compound  space group  theory  result
Al2As5B3  R3m, #160  PET-OMat-S (machine-learned potential)  shear modulus (Hill average) 56.95 GPa; Young's modulus (Hill average) 141.3 GPa; elastic constant C11 163.8 GPa; elastic constant C12 41.00 GPa; elastic constant C13 49.20 GPa; elastic constant C33 221.8 GPa
ordered In0.75Ga0.25Sb0.5As0.5  R3m, #160  SevenNet-l3i5 (machine-learned potential)  shear modulus (Hill average) 16.62 GPa; Young's modulus (Hill average) 43.83 GPa; elastic constant C11 63.41 GPa; elastic constant C12 29.04 GPa; elastic constant C13 26.65 GPa; elastic constant C33 70.19 GPa
CoPd3Si4  Pm, #6  PET-OMat-S (machine-learned potential)  shear modulus (Hill average) 60.96 GPa; Young's modulus (Hill average) 161.5 GPa; Poisson's ratio (Hill average) 0.325; longitudinal speed of sound in a polycrystal 5.717 km/s; transverse speed of sound in a polycrystal 2.913 km/s; elastic Debye temperature 401.6 K
ordered Hg0.5Cd0.5BaO2  P4/mmm, #123  SevenNet-l3i5 (machine-learned potential)  shear modulus (Hill average) 15.07 GPa; Young's modulus (Hill average) 41.11 GPa; elastic constant C11 105.6 GPa; elastic constant C12 35.90 GPa; elastic constant C13 18.51 GPa; elastic constant C33 99.05 GPa